| Compound | Space group | System | Method | Calculated smallest direct gap [eV] |
|---|---|---|---|---|
| rhombohedral SnLiBr3(11-20) surface | R3c, #161 | 3.6 Å thick layer | GW (G0W0@r2SCAN) | 6.710 |